Simulation summary

crystal & symmetry & system & method & remark & result \\
\hline
hexagonal GaN & - & $\mathrm{F_{N}}$-$\mathrm{Mn_{Ga}}$ complex, charge -1, spin 5/2, about C1 symmetry, nucleus: Ga with 4 N at 1.92 to 1.95 Å, 3.24 Å from the atom with the most spin & HSE06 & - & nuclear quadrupole coupling constant (NQCC) of gallium-69 -9.40 MHz; quadrupole asymmetry parameter 0.59; spin-up minus spin-down electron count in the atom's Voronoi cell 0.008 electrons; net s-electron spin within the atom's projector augmented-wave sphere 0.003 electrons; site-projected net spin of p character (PAW sphere) 0.003 electrons; integrated d spin density inside the atomic PAW sphere 0.002 electrons \\
beta-Ga2O3 & C2/m & In on Ga's site next to a vacancy of O, charge +1, spin 1/2, on the Ga site with 4 O at a mean 1.84 Å and the O site with 3 Ga at a mean 1.91 Å, about Cs symmetry, nucleus: Ga with 5 O at 1.90 to 2.03 Å, 3.31 Å from the atom with the most spin, mean of 2 alike & DD-PBE0 on HSE06 geometries & this charge is never the stable one & nuclear quadrupole coupling constant (NQCC) of gallium-69 24.3 MHz; spin-up minus spin-down electron count in the atom's Voronoi cell 0.068 electrons \\